* In5ZnHf6 [Cmmm]: r²SCAN number of electrons in occupied 5d states per Hf atom 3.2, normalized first moment of the occupied Hf 5d projected density of states about E_F -1.76 eV, number of electrons in occupied 3d states per Zn atom 9.9, normalized first moment of the occupied Zn 3d projected density of states about E_F -7.20 eV, number of electrons in occupied 5s states per In atom 1.0, normalized first moment of the occupied In 5s projected density of states about E_F -6.37 eV
* C13H9N3O [Cc]: r2SCAN+rVV10 number of electrons in occupied 2p states per C atom 2.7, band center ε_2p − E_VBM of occupied C states -5.14 eV, number of electrons in occupied 1s states per H atom 0.7, band center ε_1s − E_VBM of occupied H states -6.30 eV, number of electrons in occupied 2p states per O atom 4.6, band center ε_2p − E_VBM of occupied O states -5.10 eV
* V3LiCs2F12 [R-3]: r2SCAN+U compression modulus 46 GPa
* PtSnO4 [C2/m]: r2SCAN+rVV10 electron effective mass parallel to the layers 2.2 m_0, electron density-of-states effective mass 10 m_0, effective conduction band density of states (300 K) 8.2e+20 cm^-3, energy offset of the second conduction band from the first 0.60 eV, m_h 3.0 m_0, in-plane hole mass 3.3 m_0